DFT results

At the r2SCAN+rVV10 shifted to the HSE06 gap level, Cr2SeSCl2 in Pmm2 shows a refractive index at 589 nm of 2.63. At the r2SCAN+rVV10 shifted to the HSE06 gap level, FrAt2 in C2/m shows a refractive index at 589 nm of 1.68. At the r2SCAN shifted to the HSE06 gap level, IrAgF6 in C2/m shows a refractive index at 589 nm of 1.57 and a direct absorption at 589 nm of 42 per μm. At the r2SCAN+U shifted to the HSE06 gap level, Fe2Co2Li3O8 in P-1 shows a refractive index at 589 nm (at 45° from c) of 2.35, a refractive index at 589 nm (at 13° from b) of 2.38 and a refractive index at 589 nm (at 44° from a) of 2.55.